Computed values

CrSiF6 in P-1, at 300 K / r²SCAN+U / phonon thermal conductivity in the a direction inside one 100 nm grain 3.5 W/m·K / grain-interior phonon thermal conductivity parallel to b at 100 nm grain size 2.9 W/m·K / κL ∥ c (within one 100 nm grain) 4.7 W/m·K
dissakisite CaLaMgAl2Si3O13H, at 600 K / r²SCAN / phonon thermal conductivity in the a direction inside one 100 nm grain 1.9 W/m·K / grain-interior phonon thermal conductivity parallel to b at 100 nm grain size 2.5 W/m·K / κL ∥ c (within one 100 nm grain) 1.9 W/m·K
Ag2Sc2ZrS6 in P-31m, at 300 K / r²SCAN / phonon thermal conductivity in the a direction inside one 100 nm grain 1.1 W/m·K / grain-interior phonon thermal conductivity parallel to b at 100 nm grain size 1.1 W/m·K / κL ∥ c (within one 100 nm grain) 0.50 W/m·K
TaAlSrO5 in C2/c, at 300 K / r²SCAN / phonon thermal conductivity in the a direction inside one 100 nm grain 3.4 W/m·K / grain-interior phonon thermal conductivity parallel to b at 100 nm grain size 2.3 W/m·K / κL ∥ c (within one 100 nm grain) 3.7 W/m·K
orthorhombic HfCaO3, at 300 K / r²SCAN / phonon thermal conductivity in the a direction inside one 100 nm grain 3.3 W/m·K / grain-interior phonon thermal conductivity parallel to b at 100 nm grain size 3.7 W/m·K / κL ∥ c (within one 100 nm grain) 3.5 W/m·K
Y2OS2 in P21/c, at 600 K / r²SCAN / phonon thermal conductivity in the a direction inside one 100 nm grain 1.6 W/m·K / grain-interior phonon thermal conductivity parallel to b at 100 nm grain size 2.0 W/m·K / κL ∥ c (within one 100 nm grain) 1.7 W/m·K
CeMn(AsO4)2 in I-4m2, at 300 K / r²SCAN+U / phonon thermal conductivity in the a direction inside one 100 nm grain 2.1 W/m·K / grain-interior phonon thermal conductivity parallel to b at 100 nm grain size 2.1 W/m·K / κL ∥ c (within one 100 nm grain) 2.3 W/m·K
AlCrSbO6 in P42nm, at 600 K / r²SCAN+U / phonon thermal conductivity in the a direction inside one 100 nm grain 6.2 W/m·K / grain-interior phonon thermal conductivity parallel to b at 100 nm grain size 6.2 W/m·K / κL ∥ c (within one 100 nm grain) 6.0 W/m·K